Calculated properties

Ga₄ZnAg₃Ba₂ in P-4m2 was studied in DFT-r2SCAN, where its ⟨q_Bader⟩(Ba) equals 1.26 e, its ⟨q_Bader⟩(Ag) equals -0.61 e, its ⟨q_Bader⟩(Zn) equals -0.17 e and its ⟨q_Bader⟩(Ga) equals -0.13 e. In2USnBr8 in P-1 was studied in r2SCAN+U, where its ⟨q_Bader⟩(In) equals 0.76 e, its ⟨q_Bader⟩(U) equals 2.23 e, its ⟨q_Bader⟩(Sn) equals 1.22 e and its ⟨q_Bader⟩(Br) equals -0.62 e. Within r2SCAN+U, PaV3O6 in R3 is found to have a ⟨q_Bader⟩(Pa) of 2.80 e, a ⟨q_Bader⟩(V) of 1.72 e and a ⟨q_Bader⟩(O) of -1.33 e. AgSeCl5 in C2/c was studied in r2SCAN+rVV10, where its ⟨q_Bader⟩(Ag) equals 0.55 e, its ⟨q_Bader⟩(Se) equals 1.29 e and its ⟨q_Bader⟩(Cl) equals -0.37 e. VCrMg₃₀O₃₂ in P4/mmm was studied in r2SCAN+U, where its ⟨q_Bader⟩(Mg) equals 1.74 e, its ⟨q_Bader⟩(Cr) equals 1.42 e, its ⟨q_Bader⟩(V) equals 1.44 e and its ⟨q_Bader⟩(O) equals -1.72 e. Within DFT-r2SCAN, MgAg₅S₄ in Immm is found to have a ⟨q_Bader⟩(Ag) of 0.42 e, a ⟨q_Bader⟩(Mg) of 1.70 e and a ⟨q_Bader⟩(S) of -0.95 e. HgFr₂F₆ in Fm-3m was studied in DFT-r2SCAN, where its ⟨q_Bader⟩(Fr) equals 0.96 e, its ⟨q_Bader⟩(Hg) equals 1.76 e and its ⟨q_Bader⟩(F) equals -0.61 e. Zn₃Ti₇ in C2/m was studied in DFT-r2SCAN, where its ⟨q_Bader⟩(Ti) equals 0.55 e and its ⟨q_Bader⟩(Zn) equals -1.29 e. AlZn₁₂Ag₃ in P4/mmm was studied in DFT-r2SCAN, where its ⟨q_Bader⟩(Ag) equals -0.35 e, its ⟨q_Bader⟩(Zn) equals 0.02 e and its ⟨q_Bader⟩(Al) equals 0.81 e. InAg₂TlCl₆ in R3 was studied in r2SCAN+rVV10, where its ⟨q_Bader⟩(Tl) equals 0.77 e, its ⟨q_Bader⟩(Ag) equals 0.63 e, its ⟨q_Bader⟩(In) equals 1.74 e and its ⟨q_Bader⟩(Cl) equals -0.63 e. Ga₄Pt₃MnCa₂ in P-4m2 was studied in DFT-r2SCAN, where its ⟨q_Bader⟩(Ca) equals 1.44 e, its ⟨q_Bader⟩(Mn) equals 0.54 e, its ⟨q_Bader⟩(Pt) equals -1.48 e and its ⟨q_Bader⟩(Ga) equals 0.26 e. C20H42S2 in P-1 was studied in r2SCAN+rVV10, where its ⟨q_Bader⟩(C) equals 0.02 e, its ⟨q_Bader⟩(H) equals -0.01 e and its ⟨q_Bader⟩(S) equals -0.03 e. YNi6P4 in P-6m2 was studied in DFT-r2SCAN, where its ⟨q_Bader⟩(Y) equals 1.71 e, its ⟨q_Bader⟩(Ni) equals 0.13 e and its ⟨q_Bader⟩(P) equals -0.62 e. Within r2SCAN+rVV10, TiLiRbCl₆ in P312 is found to have a ⟨q_Bader⟩(Rb) of 0.89 e, a ⟨q_Bader⟩(Li) of 0.91 e, a ⟨q_Bader⟩(Ti) of 2.13 e and a ⟨q_Bader⟩(Cl) of -0.65 e. PuMn₃Cs₂F₁₂ in C2/m was studied in r2SCAN+U, where its ⟨q_Bader⟩(Cs) equals 0.95 e, its ⟨q_Bader⟩(Mn) equals 1.76 e, its ⟨q_Bader⟩(Pu) equals 2.47 e and its ⟨q_Bader⟩(F) equals -0.80 e. Within DFT-r2SCAN, SnWTa₁₄ in Cmmm is found to have a ⟨q_Bader⟩(Ta) of 0.12 e, a ⟨q_Bader⟩(W) of -0.86 e and a ⟨q_Bader⟩(Sn) of -0.79 e. FeSrF₅ in Immm was studied in r2SCAN+U, where its ⟨q_Bader⟩(Sr) equals 1.75 e, its ⟨q_Bader⟩(Fe) equals 2.16 e and its ⟨q_Bader⟩(F) equals -0.78 e. Within r2SCAN+rVV10, C₁₅H₁₅N₅O₂ in P-1 is found to have a ⟨q_Bader⟩(C) of 0.32 e, a ⟨q_Bader⟩(H) of 0.29 e, a ⟨q_Bader⟩(O) of -1.27 e and a ⟨q_Bader⟩(N) of -1.31 e. RuPuSb in P-62m was studied in DFT-r2SCAN, where its ⟨q_Bader⟩(Pu) equals 1.25 e, its ⟨q_Bader⟩(Ru) equals -0.89 e and its ⟨q_Bader⟩(Sb) equals -0.36 e. Within r2SCAN+rVV10, ScLa₂Na₃Se₆ in C2/m is found to have a ⟨q_Bader⟩(Na) of 0.86 e, a ⟨q_Bader⟩(La) of 1.83 e, a ⟨q_Bader⟩(Sc) of 1.83 e and a ⟨q_Bader⟩(Se) of -1.35 e. MgPoO₃ in Pnma was studied in DFT-r2SCAN, where its ⟨q_Bader⟩(Mg) equals 1.76 e, its ⟨q_Bader⟩(Po) equals 2.36 e and its ⟨q_Bader⟩(O) equals -1.37 e. Pd5CdAs in P4/mmm was studied in DFT-r2SCAN, where its ⟨q_Bader⟩(Pd) equals -0.15 e, its ⟨q_Bader⟩(Cd) equals 0.54 e and its ⟨q_Bader⟩(As) equals 0.22 e. InBiNa₂Se₄ in P2/m was studied in r2SCAN+rVV10, where its ⟨q_Bader⟩(Na) equals 0.85 e, its ⟨q_Bader⟩(Bi) equals 1.19 e, its ⟨q_Bader⟩(In) equals 1.27 e and its ⟨q_Bader⟩(Se) equals -1.04 e. Cu₈Mg₃La in R3m was studied in DFT-r2SCAN, where its ⟨q_Bader⟩(La) equals 1.20 e, its ⟨q_Bader⟩(Mg) equals 1.52 e and its ⟨q_Bader⟩(Cu) equals -0.72 e. Sr₄N₂Br in R-3m was studied in r2SCAN+rVV10, where its ⟨q_Bader⟩(Sr) equals 1.22 e, its ⟨q_Bader⟩(N) equals -2.01 e and its ⟨q_Bader⟩(Br) equals -0.84 e. V2WCr in P4/mmm was studied in DFT-r2SCAN, where its ⟨q_Bader⟩(V) equals 0.60 e, its ⟨q_Bader⟩(W) equals -0.88 e and its ⟨q_Bader⟩(Cr) equals -0.31 e. GaIr₃Sc₂ in P-3m1 was studied in DFT-r2SCAN, where its ⟨q_Bader⟩(Sc) equals 1.62 e, its ⟨q_Bader⟩(Ir) equals -1.29 e and its ⟨q_Bader⟩(Ga) equals 0.65 e. Within DFT-r2SCAN, Al₈Pt₃Ca₃ in C2/m is found to have a ⟨q_Bader⟩(Ca) of 1.33 e, a ⟨q_Bader⟩(Pt) of -3.53 e and a ⟨q_Bader⟩(Al) of 0.83 e. ZrCrAgS₄ in Imma was studied in DFT-r2SCAN, where its ⟨q_Bader⟩(Ag) equals 0.49 e, its ⟨q_Bader⟩(Cr) equals 1.42 e, its ⟨q_Bader⟩(Zr) equals 2.22 e and its ⟨q_Bader⟩(S) equals -1.03 e. C₁₂H₁₇NO₂S₄ in P-1 was studied in r2SCAN+rVV10, where its ⟨q_Bader⟩(C) equals -0.09 e, its ⟨q_Bader⟩(H) equals 0.07 e, its ⟨q_Bader⟩(O) equals -1.39 e, its ⟨q_Bader⟩(N) equals -1.59 e and its ⟨q_Bader⟩(S) equals 1.06 e. Within DFT-r2SCAN, PtTi₂As₂ in P6₃/mmc is found to have a ⟨q_Bader⟩(Ti) of 1.46 e, a ⟨q_Bader⟩(Pt) of -1.11 e and a ⟨q_Bader⟩(As) of -0.90 e. Within r2SCAN+rVV10, AgSr₃N in Pm-3m is found to have a ⟨q_Bader⟩(Sr) of 1.28 e, a ⟨q_Bader⟩(Ag) of -1.80 e and a ⟨q_Bader⟩(N) of -2.04 e.